DFT results

Cu3HfSe4 in P-43m, neutral Se vacancy; DFT (r2SCAN); net magnetic moment of the vacancy supercell relative to the pristine supercell: 0.00 Bohr magnetons
BeCO3 in No. 142; hybrid DFT (HSE06); calculated energy band gap: 8.0 eV
Zn in No. 166; r²SCAN+rVV10; ΔHf: 0.0 eV per atom
K3NaZn12O14 in Pm, Li on Zn's site; r²SCAN+rVV10, against HSE06's band edges; acceptor ionization energy: 1.16 eV; ionization energy of the deepest defect level, measured from the nearer band edge: 1.16 eV
Li3CuO3 in No. 136, (101) face; r²SCAN+rVV10; ionization energy: 4.8 eV
Li2Mg3Ge2Se8 in No. 81; DFT (r2SCAN); total magnetic moment per atom: 0.0 Bohr magnetons per atom
Nb5Te in No. 65; DFT (r2SCAN); total magnetic moment per atom: 0.0 Bohr magnetons per atom
CeAl31N32 in No. 215; DFT (r2SCAN); ΔHf: -1.6 eV per atom
NaVN2 in No. 155; DFT (r2SCAN); ΔHf: -0.8 eV per atom
ScAuSi in No. 187; DFT (r2SCAN); total magnetic moment per atom: 0.0 Bohr magnetons per atom
LiCa4AgAs2Se2 in No. 59; hybrid DFT (HSE06); calculated energy band gap: 1.4 eV
HfGe7O16 in No. 3; hybrid DFT (HSE06); atomic volume: 17 Å³ per atom
ScCoGa5 in No. 123; DFT (r2SCAN); ΔHf: -0.4 eV per atom
K2BaAu4 in No. 51, (001) face; DFT (r2SCAN); surface energy: 0.2 J/m^2
La2Co5Ga2 in No. 166; DFT (r2SCAN); atomic volume: 16 Å³ per atom
Mo2O5(TeO3) in No. 2; r²SCAN+rVV10; volumetric mass density: 4.91 g/cm^3; formation energy ΔEcp relative to the most competing phases: 70 meV per atom; cohesive energy Ec: 5.15 eV per atom
Sr3ZnGaAsO4 in P4/nmm; DFT (r2SCAN); total magnetic moment per atom: 0.0 Bohr magnetons per atom
In2SnO5 in No. 15, (10-1) face; DFT (r2SCAN); surface energy: 1.2 J/m^2
Cs8Mg32Sb3As21 in No. 123; DFT (r2SCAN); ΔHf: -0.8 eV per atom
Ba4GeO6 in No. 167; a learned potential, on slabs that it relaxed and DFT didn't; average surface energy of the equilibrium crystal shape from slabs relaxed with a machine-learned potential rather than DFT: 0.65 J/m^2; Wulff area fraction of the main facet family from slabs relaxed with a machine-learning potential but not with DFT: 51 %; Wulff shape flatness (MLIP-relaxed slabs, no DFT relaxation): 1; elongation of the Wulff construction from slabs optimized with a machine learning interatomic potential but not with DFT: 1.5; sphericity Ψ of the Wulff construction from slabs optimized with a machine-learned interatomic potential and not with DFT: 0.92
Sr4CeO6 in No. 167; DFT (r2SCAN); atomic volume: 17 Å³ per atom
KCu2SiSe4 in No. 121; r²SCAN+rVV10; bulk modulus K: 49 GPa
MgMn4N5 in No. 166; DFT (r2SCAN); atomic volume: 9 Å³ per atom
pašavaite (Pd3Pb2Te2), (001) face; r²SCAN+rVV10; surface energy: 0.3 J/m^2